DFT results

DFT-PBEsol run on Hf₅Mo₃O in P4/mmm finished: G-modulus = 50 GPa, elastic modulus (E) = 137 GPa
DFT-r2SCAN run on Na3B4C4 in P-6m2 finished: G-modulus = 77 GPa, elastic modulus (E) = 193 GPa
DFT-r2SCAN run on Ruddlesden–Popper Sr3Ti2O7 in I4/mmm finished: G-modulus = 93 GPa, elastic modulus (E) = 232 GPa
DFT-r2SCAN run on In₂Ga₂GeO₅N₂ in P6₃mc finished: G-modulus = 92 GPa, elastic modulus (E) = 239 GPa
DFT-r2SCAN run on Ni₇Pd in Fm3̄m finished: G-modulus = 94 GPa, elastic modulus (E) = 243 GPa
DFT-r2SCAN run on TiNbS₃ in P3m1 finished: G-modulus = 29 GPa, elastic modulus (E) = 72 GPa
r²SCAN+rVV10 run on Co₂CrRh₃S₈ in R3̄m finished: G-modulus = 50 GPa, elastic modulus (E) = 129 GPa
r²SCAN+rVV10 run on scheelite-type NaBiW₂O₈ in I4̄ finished: G-modulus = 32 GPa, elastic modulus (E) = 86 GPa